| Formula | Space group | System | Theory | Result |
|---|---|---|---|---|
| orthorhombic CNNb<sub>2</sub> | Pmmn | - | DFT-PBEsol | average DOS within approximately ±0.2 eV of the Fermi level 0.415 states/eV per atom |
| Ni4GeSi | C2/m | on the lattice of Pt4GeSi | optB86b-vdW | average DOS within approximately ±0.2 eV of the Fermi level 0.628 states/eV per atom |
| rhombohedral Al<sub>2</sub>Cu<sub>4</sub>Pt | R3m | - | DFT (LDA) | average DOS within approximately ±0.2 eV of the Fermi level 0.334 states/eV per atom |
| orthorhombic Au<sub>3</sub>Ga<sub>3</sub>Hf<sub>2</sub> | Amm2 | - | LAK | average DOS within approximately ±0.2 eV of the Fermi level 0.449 states/eV per atom |
| tetragonal Pd<sub>3</sub>Pt<sub>5</sub> | I4/mmm | - | vdW-DF-C09 | average DOS within approximately ±0.2 eV of the Fermi level 1.886 states/eV per atom |
| rhombohedral Fe<sub>2</sub>IP | R-3m | - | DFT-r2SCAN | average DOS within approximately ±0.2 eV of the Fermi level 0.626 states/eV per atom; mean magnitude of the group velocity on the Fermi surface 2.572 10⁵ m/s; spin polarization around the Fermi energy -27.28 %; maximum spin magnetic moment on a single atom 1.494 Bohr magnetons |
| orthorhombic AlCoTa | Cmmm | - | DFT-r2SCAN | average DOS within approximately ±0.2 eV of the Fermi level 0.728 states/eV per atom |
| SrCu2Sb2 | P4/nmm | +0.5% biaxial strain in the (001) plane | DFT-PBEsol | average DOS within approximately ±0.2 eV of the Fermi level 0.304 states/eV per atom; E(ε) − E(0) 0.262 meV per atom; direction-averaged in-plane stress σ<sub>ip</sub> (positive for tension) 0.475 GPa |